First-principles data

| Formula | Case | Functional | Remark | ΔEB(Ga 1s, initial state) with respect to the pristine-film Ga average [eV] | Initial-state gallium 1s core-electron binding energy minus that of the same atom without the defect [eV] |
|---|---|---|---|---|---|
| amorphous phase of InGaZnO4 (3 K/ps quench) | Ga atom (with a share of the trapped electrons; neighbours O at 1.89, 1.89 and 1.99 Å; nearest metal Zn at 2.50 Å; 1.43 Å from the defect) at an O vacancy holding one H (charge -1; as H on metal; the missing O was bonded to 2 Ga and 1 Zn; nearest metals Zn at 1.4 Å, Ga at 1.4 Å, Ga at 2.0 Å, Zn at 3.4 Å and Zn at 3.7 Å) | r2SCAN meta-GGA | not checked against measurements; a learned potential made the glass; it may ionize in a larger cell; metals trap two of the electrons, and in HSE06 such forms are almost never as stable as charge +1; without the cell's charged background, about 0.2 eV higher per unit of positive charge; with the core hole its sign may differ | -0.33 | 0.04 |